crystal	symmetry	system	functional	remark	result
ordered Zr0.5Ti0.5Si	No. 26	-	optB88-vdW	-	electronic density of states near the Fermi level (within about 0.4 eV) 0.389 states/eV per atom
WS2	No. 31	-	PW91	-	electronic density of states near the Fermi level (within about 0.4 eV) 0.296 states/eV per atom
Pd5InP	P4/mmm	-	optB88-vdW	-	electronic density of states near the Fermi level (within about 0.4 eV) 0.208 states/eV per atom
full-Heusler Co2ZrGa	No. 225	-	r²SCAN	-	electronic density of states near the Fermi level (within about 0.4 eV) 0.480 states/eV per atom; spin polarization P close to the Fermi level 43.45 %; maximum local spin moment 0.774 μ_B
ordered In0.5Ga0.5Te	No. 6	-	PBE+D3(BJ)	-	electronic density of states near the Fermi level (within about 0.4 eV) 0.406 states/eV per atom
HfZrCN	No. 160	S atom occupying a C lattice site (S_{C}), 1 in every 7 substituted	GGA-PBEsol	-	electronic density of states near the Fermi level (within about 0.4 eV) 0.248 states/eV per atom
ordered Ta0.5Nb0.5C	No. 187	-	optB88-vdW	doubtful	electronic density of states near the Fermi level (within about 0.4 eV) 0.394 states/eV per atom
NbTiS4	No. 187	-	GGA-PBE	-	electronic density of states near the Fermi level (within about 0.4 eV) 0.550 states/eV per atom
RuPdSi4	No. 166	neutral antisite Si on the Pd sublattice (Si_{Pd}), 24-atom host supercell	r²SCAN	-	electronic density of states near the Fermi level (within about 0.4 eV) 0.328 states/eV per atom
InMnO3	P63/mmc	neutral Mn vacancy, 30-atom cell	GGA-PBEsol	not the ground state	electronic density of states near the Fermi level (within about 0.4 eV) 0.119 states/eV per atom; spin polarization P close to the Fermi level 69.61 %; cell spin magnetic moment 17 μ_B; maximum local spin moment 2.914 μ_B
GeSi4C4Sn	No. 156	neutral vacant C site (Va_{C}) (site 3 of 4), 30-atom host supercell	GFN1-xTB (tight binding)	-	electronic density of states near the Fermi level (within about 0.4 eV) 0.143 states/eV per atom
barringerite (Fe2P)	-	-	optB88-vdW	doubtful	electronic density of states near the Fermi level (within about 0.4 eV) 0.966 states/eV per atom; spin polarization P close to the Fermi level -41.29 %
ordered W0.5Mo0.5	No. 38	-	TPSS	-	electronic density of states near the Fermi level (within about 0.4 eV) 0.552 states/eV per atom
BaMg4Si3	No. 123	Ge atom occupying a Si lattice site (Ge_{Si}) (9-fold site), 8.33% Ge-doped	GGA-PBE	-	electronic density of states near the Fermi level (within about 0.4 eV) 0.169 states/eV per atom
Ta3MoO6	No. 146	-	r²SCAN	-	electronic density of states near the Fermi level (within about 0.4 eV) 0.518 states/eV per atom
Ti2TaNbRu4	No. 166	-	GGA-PBEsol	-	electronic density of states near the Fermi level (within about 0.4 eV) 1.118 states/eV per atom